| crystal | symmetry | theory | remark | highest optical phonon frequency at Γ [cm⁻¹] |
|---|---|---|---|---|
| rhombohedral Al3ScO6 | #148 | PBEsol | without LO-TO splitting | 787 |